DFT results

| crystal | space group | system | functional | zero-frequency IPA refractive index n(0) | Δn(ω→0) in the IPA | measured |
|---|---|---|---|---|---|---|
| MgFe2O3 (magnesium iron oxide) | C2/c | gap: HSE06, wavelength: 589, thickness: 500 | r²SCAN+U with independent particles and HSE06's gap, at long wavelengths | 2.04 | 0.036 | MgFe2O3 (phase not stated): refractive index = 2.12 (at 589 nm) |
| Cs2RbLuH6 (cesium rubidium lutetium hydride) | Fm-3m | gap: HSE06, wavelength: 589, thickness: 500 | r²SCAN with independent particles and HSE06's gap, at long wavelengths | 1.71 | 0.000 | - |
| Y2ThSiON4 | I4/mcm | gap: HSE06, wavelength: 589, thickness: 500 | r²SCAN with independent particles and HSE06's gap, at long wavelengths | 2.51 | 0.016 | - |
| Zn2Pd2W3MoS16 | Cmm2 | gap: G0W0, wavelength: 589, thickness: 500 | r²SCAN+rVV10 with independent particles and G0W0's gap, at long wavelengths | 2.40 | 0.375 | - |